DFT results

When Sn3PbSSeTe2 (space group I4mm) is calculated with DFT-LDA (remark: doubtful: it includes the strain energy of another functional's geometry), the ΔE_mix vs. P4mm Pb4SSeTe2 and P4mm Sn4SSeTe2 is 2.636 meV per atom.